formula & space group & functional & result \\
\hline
PuAm2O6 & P-3m1 & r2SCAN+U & energy of formation -3.32 eV per atom \\
Ta5Ru6Ga & Immm & r2SCAN meta-GGA & interband ε2 (3 eV) 25; interband ε2 (5 eV) 16 \\
InSc$_{3}$O & Imma & r2SCAN meta-GGA & field gradient Vzz (In) -8.57 ×10²¹ V/m²; field gradient's asymmetry (In) 0.94; quadrupole coupling size (In) 160 MHz; highest NQR line (In) 24.7 MHz; field gradient Vzz (O) 1.43 ×10²¹ V/m²; field gradient's asymmetry (O) 0.53 \\
BePt$_{2}$Lu & Cmcm & r2SCAN meta-GGA & states at the Fermi level per eV per atom of its element (Lu 5d) 0.36; states at the Fermi level per eV per atom of its element (Lu 4f) 0.002; states at the Fermi level per eV per atom of its element (Pt 5d) 0.13 \\